First-principles data

Calculations on Se substituting for Te in CuZn2GaTe4 (space group I-42m) (1 in 20) with DFT-LDA (remark: doubtful: it includes the strain energy of another functional's geometry) yield an energy of substitution of -0.46 eV. Calculations on RhCo₂NiAl₄(101̄0) surface (space group R3̄m, No. 166) (slab thickness = 3.5 Å) with r2SCAN meta-GGA yield a density of states within about 0.2 eV of the Fermi energy of 0.474 states/eV per atom, a spin polarisation near the Fermi level of -6.00 % and a maximum spin magnetic moment on a single atom of 1.320 Bohr magnetons. Calculations on FePd₃Cu(100) surface (space group Cmcm, No. 63) (slab thickness = 3.9 Å) with HSE06 hybrid DFT (remark: doubtful: it includes the strain energy of another functional's geometry) yield a surface energy of 1.57 J/m2. With GAM, we obtain for Au₄Cu₃ (space group I4/mmm, No. 139) a density of states within about 0.4 eV of the Fermi energy of 0.285 states/eV per atom. Calculations on a neutral scandium vacancy (VSc) in ScRu₂Ga₂ (space group P4/mbm, No. 127) (calculated in a cell of 30 atoms) with HSE06 hybrid DFT yield a density of states within about 0.4 eV of the Fermi energy of 0.242 states/eV per atom. Calculations on the neutral selenium self-interstitial (Seᵢ) in MnSe₂O₅ (space group C2/c, No. 15) (32-atom supercell, referenced to the pure elements) with DFT (PBEsol) yield a defect formation enthalpy ΔH_f of 2.58 eV. With r2SCAN+D3(BJ), we obtain for the (11-20) surface of Nb3VGa2C2 (space group P3m1) (4.6 Å film) an electron work function of 3.76 eV. Calculations on MgPbSnS₃(112̄0) surface (space group P3m1, No. 156) (slab thickness = 4.0 Å) with HISS yield an electron affinity (EA) of 2.47 eV. With HSE06 hybrid DFT, we obtain for SrLa₅In₄ (space group P4/mmm, No. 123) (remark: doubtful: it includes the strain energy of another functional's geometry) an E_f of -0.47 eV atom⁻¹. Calculations on La₃Cu₂Al₃ (space group P2₁/m, No. 11) with HSE06 hybrid DFT yield a density of states within about 0.4 eV of the Fermi energy of 0.572 states/eV per atom. With r2SCAN meta-GGA, we obtain for Ca₃Zn₂Ga(112̄0) surface (space group P3̄m1, No. 164) (slab thickness = 7.7 Å) an electron work function of 3.28 eV. Calculations on V₃B₃C(001) surface (space group Cmcm, No. 63) (slab thickness = 5.9 Å) with DFT (PBEsol) yield a calculated VBM–CBM gap of 0.00 eV. With HISS, we obtain for Ba₂Pt₂In(100) surface (space group C2/c, No. 15) (slab thickness = 10.1 Å) a calculated VBM–CBM gap of 0.00 eV. Calculations on tungsten-site bismuth (BiW) in Nb₃WMo₄ (space group P4/mmm, No. 123) (1 of 4 replaced) with BLYP yield a density of states within about 0.4 eV of the Fermi energy of 0.706 states/eV per atom. With HSE06 hybrid DFT, we obtain for KVH2Cl2 (space group P4/mmm) (remark: doubtful: the run may have ended in a false, metastable or unconverged electronic or spin state) a calculated VBM–CBM gap of 0.00 eV. Calculations on ordered Ga₀.₅Al₀.₅Sb(110) surface (space group Pca2₁, No. 29) (slab thickness = 10.6 Å) with MVS yield an ionization potential (IP) of 4.66 eV. With HSE12, we obtain for scandium-site magnesium (MgSc) in ScBiRu₂O₆ (space group R3, No. 146) (1 of 4 replaced) (remark: doubtful: the average over energy may be far from the value at the Fermi level itself, and can even change the other way) a density of states within about 0.4 eV of the Fermi energy of 0.227 states/eV per atom. Calculations on zinc-site rhodium (RhZn) in stannite CZTS (1 of 4 replaced) with r2SCAN+D3(BJ) (remark: doubtful: the run may have ended in a false, metastable or unconverged electronic or spin state) yield an energy of substitution of 2.25 eV. Calculations on calcium-site copper (CuCa) in CaMnF₆ (space group R3̄, No. 148) (1 of 4 replaced) with mBEEF yield a calculated E_LUMO − E_HOMO of 0.000 eV. Calculations on gallium-site germanium (GeGa) (next to 3 As and 1 P) in Ga₃Al₃P₂As₄ (space group Pmm2, No. 25) (1 of 6 replaced) with PET-OMat-S (machine-learned potential) yield an energy of substitution of 1.09 eV. With r2SCAN meta-GGA, we obtain for oxygen-site bromine (BrO) in akimotoite (magnesium metasilicate) (2.38% Br doping) (remark: doubtful: the cell isn't fully relaxed) a total spin moment per cell of 1 Bohr magnetons and a maximum spin magnetic moment on a single atom of 0.181 Bohr magnetons. Calculations on YPdGe₂(001) surface (space group Cmcm, No. 63) (slab thickness = 8.5 Å) with HSE06 hybrid DFT yield an electron work function of 4.10 eV. With HSE06 hybrid DFT, we obtain for the (100) surface of IrPt4Pd3 (space group I4/mmm) (7.8 Å film) (remark: doubtful: it includes the strain energy of another functional's geometry) a surface energy of 1.99 J/m2. Calculations on Ta substituting for Ti in TiIrZn2 (space group F-43m) (1 in 8) with HSE06 hybrid DFT yield a density of states within about 0.4 eV of the Fermi energy of 0.519 states/eV per atom. With HSE06 hybrid DFT, we obtain for C substituting for O (site 6 of 7) in BaMn3O6 (space group C2/m) (1 in 24) (remark: not the ground state; doubtful: the cell isn't fully relaxed) a density of states within about 0.4 eV of the Fermi energy of 0.003 states/eV per atom, a total spin moment per cell of 42 Bohr magnetons and a maximum spin magnetic moment on a single atom of 3.461 Bohr magnetons. Calculations on ordered Sc₀.₈₇₅Al₀.₁₂₅N (space group P2/m, No. 10) with DD-r2SCANH yield a calculated width of the largest electronic gap close to E_F of 1.123 eV and a calculated E_LUMO − E_HOMO of 1.123 eV. With AM05, we obtain for Sb substituting for Sn (next to 3 Ge and 1 Sn) in Sn3Ge5Si4 (space group Cm) (1 in 9) (remark: doubtful: it includes the strain energy of another functional's geometry) an energy of substitution of 0.29 eV. With HSE06 hybrid DFT, we obtain for LaHfNbN₃(100) surface (space group P2₁/m, No. 11) (slab thickness = 11.1 Å) a density of states within about 0.2 eV of the Fermi energy of 0.315 states/eV per atom. With r2SCAN meta-GGA, we obtain for Sr2Ir2GaGe (space group P4mm) an average volume per atom of 23.4 Å³ per atom. With LDA (VWN), we obtain for Ni₇Sn (space group Fm3̄m, No. 225) a density of states within about 0.4 eV of the Fermi energy of 1.458 states/eV per atom, a spin polarisation near the Fermi level of -27.25 % and a maximum spin magnetic moment on a single atom of 0.463 Bohr magnetons. Calculations on CaPtGa₅ (space group P4/mmm, No. 123) with SCAN+rVV10 yield a density of states within about 0.4 eV of the Fermi energy of 0.279 states/eV per atom. With r2SCAN meta-GGA, we obtain for Hf substituting for Ca in CaTiNbIr2 (space group I-4m2) (1 in 5) an energy of substitution of 0.81 eV.